First-principles data

According to PET-MAD-S 1.6 (machine-learned potential), N5 Zr6 [#12] has a formation energy from the elements of -1.88 eV atom⁻¹.
At the LAK level, Ge2 Ir1 Pd1 [#31] (remark: doubtful: it includes the strain energy of another functional's geometry) shows a formation energy from the elements of -0.33 eV atom⁻¹.